Computed values

Within DFT-HSE06, C on Si's site next to Ge on Si's site in β-Si3N4 (space group P63/m) (net spin 1 μB at charge +1 and 0 μB at charge 0, in a metastable form at charge 0) (remark: such energies were too low in their lab check) is found to have an E$_{em}$ for electron capture at q = +1 (vertical, if radiative) of 3.63 eV and a vertical photoionization energy for hole emission from charge state +1 of 2.14 eV.

Within r²SCAN+rVV10, the reaction Si-O + H2S → Si-SH + H-O of one molecule with one Si-O bond in amorphous silicon oxycarbide with 9% C and no H (modelled as Si42C10O64) (at one 1.67 Å bond picked for a low transition state and for a low product, with the attacked Si bonded to 4 O, and the leaving O to 2 Si at an angle of 133° to the bond, in the product) (remark: the glass is a bond-switching model) is found to have a QTAIM charge of the attacked Si center of 3.12 e, a net atomic charge of the leaving O from Bader analysis of -1.46 e, a net Bader charge on the reacting molecule's S of -0.62 e and a net atomic charge of the transferred H from Bader analysis of 0.67 e.

A Ga atom (bonded to 4 O; 2.04 Å from the defect) at an O vacancy (charge +2; the missing O was bonded to 1 In, 1 Ga and 2 Zn; nearest metals Zn at 1.9 Å, Ga at 2.0 Å, Zn at 2.4 Å, In at 2.5 Å and Ga at 3.2 Å) in amorphous InGaZnO4 was studied in DFT-r2SCAN (remark: not checked against measurements; a learned potential made the glass; without the cell's charged background, about 0.2 eV higher per unit of positive charge; with the core hole its sign may differ), where its Ga 1s binding energy shift in the initial-state approximation, relative to the Ga mean in the pristine film equals 0.23 eV and its initial-state ΔBE(Ga 1s) vs. the same atom without the defect equals 0.10 eV.

Within DFT-HSE06, Ge on La's site next to N on O's site in hexagonal La2O3 (space group P-3m1) (charge +3, spin 1/2, on the O site with 4 La at a mean 2.39 Å, about C1 symmetry, nucleus: La with 7 O at 2.39 to 2.75 Å, 5.37 Å from the atom with the most spin) (remark: the isotropic part lacks core polarization) is found to have a smallest-magnitude principal value of the ¹³⁹La hyperfine tensor of 4.18 MHz, a lanthanum-139 principal hyperfine constant A$_2$ (second largest in magnitude) of 4.25 MHz and an eigenvalue of the ¹³⁹La hyperfine interaction tensor with the largest absolute value of 8.92 MHz.

Ge (Fd-3m) with Mg on 3.12% of the Ge sites (1.4×10²¹ cm⁻³) (periodic array of neutral dopants, at the undoped r2SCAN lattice, no spin-orbit coupling, conduction band edge taken at L) was studied in HSE06 on r²SCAN geometries (remark: not checked against measurements), where its dopant scattering strength for holes 0.40 eV from the band edge at scattering vector 0.78 Å⁻¹, as rms matrix element times cell volume equals 190 eV Å³.

An O atom (neighbours In at 2.08 Å (which has 6 O), In at 2.13 Å (5 O), In at 2.14 Å (6 O)) in amorphous InGaZnO_x (In/Ga/Zn molar ratio 2/3/1) (quenched sample no. 1, free of defects, convolved with a 1 eV broadening function, energies calibrated on the observed peak of ZnO) was studied in r²SCAN with a full core hole (remark: not checked against measurements; a learned potential made the glass), where its O K-edge absorption cross section at the 1st of 2 peaks equals 0.96 Mb and its O K-edge XANES peak height (absolute cross section, 2nd of 2 peaks) equals 0.65 Mb.

The etch step (*As)2(*AsF)GaF → the surface without it + GaF(g) (GaF leaving; once the site has reacted with 1 F2) on adsorbate-free GaAs(110) (A$_{cell}$ = 1.35 nm²) was studied in HSE06-D3(BJ)//r²SCAN+rVV10 (remark: not checked against measurements; a spin crossing wasn't calculated; it's only for a move to another site; the saddle may be that of another motion), where its overall reaction barrier, taken as the greatest climb from any state to a later one on the energy profile including desorption equals 2.71 eV.

Within DFT-r2SCAN, dissolved Cd in Ni2Al3 (space group P-3m1) (rich limits set by the pure elements or spontaneous vacancies, ignoring other compounds) (remark: this method missed its lab check; this route is in doubt) is found to have an activation energy for Ni-vacancy-mediated diffusion at equilibrium under Ni-rich conditions, referenced to the most stable site of 6.48 eV, an activation energy for Al-vacancy-mediated diffusion at equilibrium under Ni-rich conditions, referenced to the most stable site of 2.91 eV, an activation energy for Ni-vacancy-mediated diffusion at equilibrium under Al-rich conditions, referenced to the most stable site of 2.75 eV and an activation energy for Al-vacancy-mediated diffusion at equilibrium under Al-rich conditions, referenced to the most stable site of 4.50 eV.

Within r²SCAN+rVV10//rev-vdW-DF2, the reaction AlH(Cp)* → Al(Cp)* + H* on Al-terminated NiAl(100) (remark: this method puts whole depositions too far uphill; an adsorbate's ring lies on the surface, and has nearly left its metal) is found to have a Δ$_r$E for separately adsorbed species of 0.11 eV.

Within DFT-PBEsol, the band of the rock of CH3 bonded to Al (mixed with the Al-C stretch of CH3 bonded to Al; the higher in wavenumber of 2 such; one mode per cell) at the reacting site after the step AlMe2(OiPr) → AlMe(OiPr)* + Me* on bare Mo(110) surface (1.1 nm² per periodic cell) (remark: not checked against measurements; the product may have lower forms) is found to have an out-of-plane IR intensity per cell of 23 km/mol.

the reaction Si3H8* → SiH3SiHSiH3* + H* on Ni-terminated δ-Ni2Si(100) (axes b < a < c) precovered with 2.9 PF3 per nm² (1.05 nm² cell) was studied in rev-vdW-DF2 (remark: this method missed its lab check on clean surfaces' barriers; the layer rearranges into a higher form than its reference, and a lower one may exist), where its transition-state energy referenced to the vapour-phase reactant equals -2.95 eV and its TS energy shift, covered minus clean surface, gas-referenced equals 0.05 eV.

Within harmonic transition-state theory on optB88-vdW//rev-vdW-DF2, the reaction HI* → H* + I* on Ru(0001) precovered with 1.3 dmbd per nm² (1.59 nm² cell, dmbd: 2,3-dimethylbutadiene) (remark: the same calculation in rev-vdW-DF2 missed its lab check on clean surfaces' barriers) is found to have a log10 of the rate constant of the forward reaction in s⁻¹ at 200 °C of 10.4, a log10 of the rate constant of the forward reaction in s⁻¹ at 300 °C of 10.8, a log10 of the rate constant of the forward reaction in s⁻¹ at 400 °C of 11.1 and a log10(k$_{rev}$/s⁻¹) at 300 °C, per site at unit coverages of -7.0.

The vacancy-Nb pair (VO–NbHf) in m-hafnium oxide (charge +2, spin 1/2, on the O site with 3 Hf at a mean 2.08 Å, about C1 symmetry, nucleus: O with 3 Hf at 2.17 to 2.24 Å and 1 Nb at 2.18 Å, 2.18 Å from the atom with the most spin) was studied in r²SCAN on HSE06 geometries (remark: in a test radical the isotropic part was over 25% off the all-electron value), where its isotropic ¹⁷O hyperfine constant A$_{iso}$ equals -8.32 MHz and its ¹⁷O anisotropic HFCC A$_{aniso}$ (A∥ = A$_{iso}$ + 2A_aniso) equals -2.29 MHz.

Within LDA on PBEsol geometries, gallium atoms randomly occupying aluminum lattice sites in cubic ruthenium aluminide (space group No. 221) (c = 6.1/100 per lattice site, or 12% relative to Al sites only) is found to have a Fermi-level DOS per atom of 0.77 states/(eV atom).

The reaction HBr(g) → HBr(surface, split or whole) on initially clean α-MoO$_3$(010) surface after adsorption of 7.0 HBr molecules per nm² (1.29 nm² slab cell) was studied in rev-vdW-DF2//r²SCAN+rVV10 (remark: not checked against measurements; a rebuilt layer, which a real surface needn't reach; the slab may be too thin), where its cumulative average reaction energy up to this coverage, starting from zero equals -0.49 eV and its average reaction energy from 5.4 per nm² to this coverage equals -0.76 eV.

the reaction of Al(CH$_3$O)$_2$F with CH$_3$OH to form Al(CH$_3$O)$_3$ and HF in the gas phase was studied in PBE0-D3(BJ)//ωB97X-D3(BJ), where its enthalpy change of the reaction at 298 K equals 46.6 kJ/mol.